DFT results

Calculations on a (111)-oriented MgRh<sub>7</sub> surface (Fm-3m, no. 225) with r²SCAN yield a surface energy σ of 2.09 J/m^2.